Formula, Space group, System, Theory, Remark, Result, observed
ordered Hf0.75Ti0.25N, "C2/m, No. 12", -, PBEsol, -, density of states N(E) averaged over approximately EF ± 0.4 eV 0.353 states/eV per atom, -
Sr2LaMn2O7, "I4mm, No. 107", "neutral point defect V_O (site 2 of 5), 48-atom cell, chemical potentials of the pure elements", PBEsol, -, E_form 3.67 eV, -
ordered Ba0.5Sr0.5, -, "(10-10)-oriented film, thickness: approx. 11 Å", r2SCAN, -, density of states N(E) averaged over approximately EF ± 0.2 eV 1.656 states/eV per atom, -
SrCa5Mg4, P4/mmm, "Hf substituting for Ca (site 2 of 3), 1 in 20", HISS, -, density of states N(E) averaged over approximately EF ± 0.4 eV 0.728 states/eV per atom, -
Ba2BiI, R-3m, -, PBEsol, -, electron band mass 0.35 m_e, -
ZrCrAlC, "P-6m2, No. 187", -, MACE-MPA-0 (machine-learned potential), -, heat of formation -0.31 eV per atom, -
Hf5CN4, "C2/m, No. 12", -, MACE-MPA-0 (machine-learned potential), without LO-TO splitting, highest optical phonon frequency at Γ 530 1/cm, -
BaO (10-10), "P6_3/mmc, No. 194", 11.7-Å-thick slab, r²SCAN+D3(BJ)-ATM, -, EA 0.81 eV, BaO (Fm-3m): electron affinity = 1.3 eV
OsBiSe (010), "P2_1/c, No. 14", 16.0-Å-thick slab, HSE06, -, EA 4.25 eV, -
Fe2CoNi, "Pmmm, No. 47", -, MACE-MPA-0 (machine-learned potential), without LO-TO splitting, highest optical phonon frequency at Γ 223 1/cm, -
ZrTa5Mo6, "C2/m, No. 12", "neutral point defect V_Mo (14-fold site), cell size N_atoms = 24", r2SCAN, -, maximum host-atom displacement Δr_max 0.150 Å, -
Ge3Te4, "R-3m, No. 166", "freestanding sheet, 1 layer thick", r²SCAN+rVV10, doubtful, density of states N(E) averaged over approximately EF ± 0.2 eV 0.552 states/eV per atom, -
YCu2Ga2, "P4/nmm, No. 129", -, PET-OMat-S (machine-learned potential), -, shear modulus (VRH average) 33.87 GPa; E_Hill 90.41 GPa; C11 126.1 GPa; C12 64.29 GPa; C13 79.02 GPa; C33 125.9 GPa, -
Sc2TiMnSi2, P-4m2, "(001) surface, 7.0 Å film", LDA, -, work function 2.95 eV, -
MgBePo2, "P-4m2, No. 115", -, revTPSS, -, V/N 30.7 Å^3/atom, -
Na2SiTeO6, R3, -, HSE06, -, calculated maximum bandgap in the neighbourhood of the Fermi energy 5.400 eV; calculated energy separation between the highest filled and lowest empty states 5.400 eV, -